[DFT-HSE06] InAl3P4 (P-43m), Hf on In's site, an ordered alloy (remark: this method missed its lab check on levels): zero-phonon line for hole capture in charge state 0 = 1.99 eV, Franck–Condon shift for hole capture at charge 0 = 0.13 eV, luminescence band maximum for radiative capture of a hole by the defect with charge 0 = 1.86 eV, luminescence band width at 300 K for capture of a hole by the defect with charge 0 = 0.19 eV